Simulation summary

Formula & Space group & Theory & Result \\
\hline
InI$_3$O$_9$ & R$\bar{3}$, rhombohedral & r²SCAN+rVV10 & exfoliation energy 37.1 meV Å⁻²; exfoliation energy per atom 117 meV per atom; monolayer IP 7.24 eV \\
Mo$_2$Sb$_2$O$_{11}$ & R$\bar{3}$m, rhombohedral & r²SCAN+rVV10 & exfoliation energy 30.2 meV Å⁻²; exfoliation energy per atom 55 meV per atom; monolayer IP 8.51 eV; monolayer electron affinity 5.71 eV \\
PuPb$_2$I$_6$ & C2/m, monoclinic & r²SCAN+rVV10 & exfoliation energy 11.2 meV Å⁻²; exfoliation energy per atom 68 meV per atom; monolayer IP 3.54 eV \\
PtMgSr$_2$ & R3m, rhombohedral & r²SCAN+rVV10 & exfoliation energy 36.6 meV Å⁻²; exfoliation energy per atom 162 meV per atom; density of states D(E$_F$) of the free-standing layer 0.58 per eV per atom; monolayer work function 2.60 eV; overall nucleus-to-nucleus thickness of the 2D sheet 4.08 angstrom \\
MnHgAg$_2$Cl$_6$ & R3, rhombohedral & r²SCAN+U+rVV10 & exfoliation energy 21.7 meV Å⁻²; exfoliation energy per atom 88 meV per atom; ΔV$_{vac}$ across the monolayer 0.19 eV; overall nucleus-to-nucleus thickness of the 2D sheet 3.22 angstrom \\
GdHCl$_2$ & P6$_3$/mmc, hexagonal & r²SCAN+rVV10 & exfoliation energy 12.9 meV Å⁻²; exfoliation energy per atom 40 meV per atom; monolayer IP 7.69 eV; monolayer electron affinity 3.75 eV \\
TeSe$_2$ & R$\bar{3}$m, rhombohedral & r²SCAN+rVV10 & exfoliation energy 18.8 meV Å⁻²; exfoliation energy per atom 84 meV per atom; interlayer binding energy for an energetically more favourable stacking 20.4 meV Å⁻² \\
Ir$_2$Sr$_3$Ba & C2/m, monoclinic & r²SCAN+rVV10 & exfoliation energy 48.3 meV Å⁻²; exfoliation energy per atom 224 meV per atom; density of states D(E$_F$) of the free-standing layer 0.57 per eV per atom; monolayer work function 2.85 eV; monolayer total magnetic moment 0.76 μB per formula unit \\
SnO & Pmn2$_1$, orthorhombic & r²SCAN+rVV10 & exfoliation energy 22.3 meV Å⁻²; exfoliation energy per atom 74 meV per atom; monolayer IP 5.72 eV \\
Ga2Te5 & Cmc21 & r²SCAN+rVV10 & exfoliation energy 18.2 meV Å⁻²; exfoliation energy per atom 87 meV per atom; monolayer IP 5.14 eV; monolayer electron affinity 3.99 eV \\
YScC & P21/m & r²SCAN+rVV10 & exfoliation energy 120.2 meV Å⁻²; exfoliation energy per atom 418 meV per atom; interlayer binding energy for an energetically more favourable stacking 124.8 meV Å⁻²; density of states D(E$_F$) of the free-standing layer 0.63 per eV per atom; monolayer work function 4.03 eV \\
Sn2TeS6 & P-31m & r²SCAN+rVV10 & exfoliation energy 16.1 meV Å⁻²; exfoliation energy per atom 64 meV per atom; monolayer IP 6.35 eV \\